LAK on r²SCAN geometries run on amorphous multicomponent oxide with In, Ga and Zn cations in a mole ratio of 2:1:1, In atom (bonded to 6 O; 3.95 Å from the defect) at an O vacancy holding two H (charge +2; as one H on metal and a hydroxyl; the missing O was bonded to 2 Ga and 1 Zn; nearest metals Ga at 1.8 Å, Ga at 1.9 Å, Zn at 2.1 Å, Ga at 2.5 Å and Ga at 3.7 Å) (remark: such values missed their lab check, which had only other elements; a learned potential made the glass; the sign means little, as η is near 1) finished: quadrupole coupling C_Q of ¹¹⁵In = 181 MHz